First-principles data

* tetragonal Ca3Au2In [#123]: DFT-r2SCAN Ca 3d projected DOS at the Fermi level (states/eV per Ca atom) 0.48, Au 5d projected DOS at the Fermi level (states/eV per Au atom) 0.046, In 5s projected DOS at the Fermi level (states/eV per In atom) 0.051, In 5p projected DOS at the Fermi level (states/eV per In atom) 0.68
* Ta2Te [P4/nmm]: r²SCAN+rVV10 unscreened plasma energy of the conduction electrons 2.38 eV, smallest principal Drude plasma energy ħω_p 1.69 eV, lowest plasmon energy 20.66 eV, solar absorptance at zero transmittance 48 %, daylight transmittance of a 10 nm film 22 %, width of the energy range where the principal components of Re ε differ in sign 0.00 eV
* orthorhombic DyIrGe [#62]: DFT-r2SCAN shortest Ir–Ge bond length 2.54 Å, shortest Dy–Ge bond length 2.97 Å
* LiAcPuO5 [C2/c]: DFT-r2SCAN net spin moment 0.00 μB/atom